Computed values

Within r2SCAN meta-GGA, an O atom (bonded to 1 In and 2 Ga; 3.97 Å from the defect) at interstitial H (charge -1; as a hydroxyl; nearest metals Zn at 2.3 Å, Zn at 2.3 Å, Zn at 2.5 Å, Zn at 2.6 Å and Zn at 2.8 Å) in amorphous In-Ga-Zn oxide (In:Ga:Zn = 2:1:3) (remark: not checked against measurements; a learned potential made the glass; metals trap two of the electrons, and in HSE06 such forms are almost never as stable as charge +1; includes a lasting rearrangement of the glass; without the cell's charged background, about 0.2 eV higher per unit of positive charge; with the core hole its sign may differ) is found to have an initial-state O 1s binding-energy shift (relative to its element's mean in the defect-free film) of 0.17 eV and an initial-state O 1s binding-energy shift (relative to the same atom without the defect) of 0.08 eV. The Au(Al) defect in AlGa₇As₈ (space group No. 216) (ordered alloy, elemental reference states for all atomic chemical potentials) was studied in rev-vdW-DF2 with HSE06 band edges (remark: not checked against measurements), where its formation energy with Fermi level in mid gap equals 2.32 eV and its most stable charge with Fermi level in mid gap equals -1 e. the conversion of one adsorbed H₂O₂ to 2 adsorbed OH species on the molybdenum (110) surface precovered by C₆H₆ at an areal density of 1.7 per nm² (A = 1.75 nm²) was studied in harmonic transition-state theory on rev-vdW-DF2 (remark: this method missed its lab check on clean surfaces' barriers; no saddle, as the path falls straight to the products; may be too fast, as any rise to the separated fragments isn't counted; a reactant or product has no intact minimum), where its log10 of the backward rate constant in s⁻¹ (300 °C, per site at unit coverages) equals -29.9. gaseous RhI4 (name: rhodium tetraiodide) was studied in CCSD(T)//ωB97X-D3(BJ) (remark: not checked against measurements; a ground state's spin is unsure; this method's vertical and adiabatic electronic energies are in an impossible order, so at least one is poor), where its adiabatic ionization energy (the cation is rearranged) equals 8.68 eV. Within r2SCAN meta-GGA, niobium nitride (space group No. 225) ((110)[001] shear loading, all other σ_ij = 0) (remark: in r2SCAN the structure is unstable, or nearly so, even before it's strained) is found to have a distance between the Nb-N neighbours that the load stretches most (at 31.5% shear strain) of 2.235 Å, a distance between the Nb-N neighbours that the load stretches most (at 35% shear strain) of 2.246 Å, a distance between the Nb-N neighbours that the load stretches most (at 38.5% shear strain) of 2.261 Å, a distance between the Nb-N neighbours that the load stretches most (at 42% shear strain) of 2.279 Å, a distance between the Nb-N neighbours that the load stretches most (at 45.5% shear strain) of 2.301 Å and a distance between the Nb-N neighbours that the load stretches most (at 47.2% shear strain) of 2.315 Å. Within r²SCAN ΔSCF on r²SCAN+rVV10 geometries, a C atom (bonded to 3 H and C; one of 3 alike) of intact adsorbed tBuNH2 on a-Al₂O₃ with OH coverage of 7.2 nm⁻² (at a coverage of 0.90/nm²) (remark: not checked against measurements; one small patch, and a learned potential made the glass; the surface is metastable, as it has a lower form) is found to have a core-level C 1s binding-energy shift (relative to C bonded to 3 H and C in gaseous tBuNH2) of 0.23 eV. aluminum arsenide (space group No. 216) ([111] tensile test at a constant confining pressure of 4 GPa, other stresses relaxed, stress and strain measured from the hydrostatically compressed state) was studied in HSE06 on r²SCAN geometries (remark: on a coarse k-mesh that may miss the band edges), where its band gap (at r2SCAN's highest stress) equals 0.46 eV. Within ωB97X-D3(BJ), gaseous SeMe(OtBu) (name: (tert-butoxo)(methyl)selenium) is found to have a Se-C distance (center to ligand) of 1.928 Å, a Se-O distance of 1.793 Å and a C-Se-O angle of 98 degrees. Within HSE06 hybrid DFT, Ge on Si's site near the interface of HfO2/SiO2 on Si(001) (2.5 Å into the amorphous SiO2 from interface 2, the first interface of SiO2 with HfO2, at a site bonded to 4 O, Fermi level at the VBM of Si, against Ge and Si) (remark: one site in one model; not checked against measurements) is found to have a formation energy (charge 0) of 3.78 eV. An O atom (bonded to 1 Al at 1.77 Å and 3 Mo at 2.08 to 2.22 Å; 3.2 Å from the defect's centre; 1.3 Å outside the electrode's outer plane) at C on O's site (0.9 Å outside the electrode's outer plane) in a stack of Mo(110)/a-Al₂O₃/Mo(110) stack with 6.2 extra O atoms per nm² was studied in PBEsol ΔSCF on r²SCAN geometries (remark: atoms' shifts narrowly missed their lab check; one small model of the interface; the stack has a lower, rebuilt form; includes a wider rearrangement of the stack; atoms move off their sites; the shift's zero is unsure by a few tenths of an eV), where its core-level O 1s binding-energy shift (relative to the mean line 3 to 5.5 Å from the metal in the amorphous Al2O3 without the defect) equals -0.54 eV, its initial-state part of the O 1s shift (relative to the mean line 3 to 5.5 Å from the metal in the amorphous Al2O3 without the defect) equals 0.94 eV and its final-state (screening) part of the O 1s shift (relative to the mean line 3 to 5.5 Å from the metal in the amorphous Al2O3 without the defect) equals -1.48 eV. A freestanding [110]-oriented nanowire, 1.71 nm in diameter, of titanium aluminide (space group No. 123) (indices of the four-atom cell, 40 atoms per repeat, Al₂₀Ti₂₀) was studied in r2SCAN meta-GGA, where its share of the bulk's bonds lost in the ideal cut (bonds of up to 3.37 Å) equals 15 % and its share of undercoordinated atoms in the ideal cut equals 48 %. O vacancy close to the GaN(0001)/HfO₂ interface (4.8 Å from the Ga-face GaN (0001) interface (interface 1) into the amorphous HfO₂, bonded to 4 Hf) was studied in r2SCAN meta-GGA (remark: one site in one model; shallow levels aren't counted; includes a wider rearrangement of the stack; a lower structure may be missing), where its stable charge across the gap of GaN equals 2 e. Within r2SCAN meta-GGA, a Zn atom (with a share of the trapped electrons; neighbours O at 1.94, 2.10 and 2.41 Å; nearest metal Ga at 2.43 Å; 2.78 Å from the defect) at interstitial H (charge -1; as a hydroxyl; nearest metals In at 2.6 Å, Zn at 2.8 Å, In at 2.8 Å, In at 2.9 Å and In at 3.0 Å) in amorphous multicomponent oxide with In, Ga and Zn cations in a mole ratio of 3:1:1 (remark: such values missed their lab check; a learned potential made the glass; it may ionize in a larger cell; metals trap two of the electrons, and in HSE06 such forms are almost never as stable as charge +1; includes a lasting rearrangement of the glass) is found to have a quadrupole coupling C_Q of ⁶⁷Zn of -29.7 MHz and a field-gradient asymmetry η of 0.76. Ni on B's site in BN (space group F-43m) (charge +1, spin 1, about Cs symmetry, nucleus: B with 4 N at 1.55 to 1.57 Å, 2.58 Å from the atom with the most spin) was studied in r²SCAN on HSE06 geometries (remark: in a test radical the isotropic part was over 25% off the all-electron value), where its isotropic ¹¹B hyperfine coupling a equals -4.48 MHz and its axial ¹¹B hyperfine coupling b (A∥ = a + 2b) equals 1.08 MHz. Within ωB97M-V//r²SCAN+rVV10, the reaction OH* + MeOH → OMe* + H2O (surface group's replacement) on hydroxylated anatase TiO₂(001) with 4.7 terminal OH/nm² (surface supercell of 1.28 nm²) (remark: not checked against measurements) is found to have an activation barrier (from the adsorbed state) of 0.45 eV, a transition-state energy (relative to the separated reactants) of -0.27 eV, a reverse barrier (from the adsorbed products) of 0.29 eV and an overall barrier (largest rise from any state to a later one, desorption included) of 0.53 eV. Within RPBE on r²SCAN+rVV10 geometries, single Nb atom on freestanding InSe monolayer with one Se vacancy in the top Se layer (remark: the same calculation in r2SCAN+rVV10 missed its lab check; the highest hop lies on one face, not in the crossing) is found to have an energy relative to the free atom (at the transition state for passing through) of -2.43 eV and an energy relative to an adatom on the pristine sheet (at the transition state for passing through) of 0.01 eV.